Computed values

amorphous SiO2 with 4.1 OH per nm², etch step (*O)SiF3 + HF(g) + H2O(g) → *OH + H2O(g) + SiF4(g) (HF breaking the last Si-O back bond, with H2O as the proton's relay; once the site has reacted with 2 HF), at a site where one Si atom starts bonded to F at 1.57, F at 1.57, F at 1.57, O at 1.59 Å, 1.45 nm² cell by RPBE//r²SCAN+rVV10 (remark: r2SCAN+rVV10 missed its lab check on barriers; one patch of a glass that a learned potential made; one site of one small amorphous model; the surface is metastable, as it has a lower form) -> E$_{a}$ from the adsorbed state 0.86 eV, ΔE$_{TS}$ (relative to the separated reactants) -0.01 eV, transition-state energy relative to the adsorbed products 0.53 eV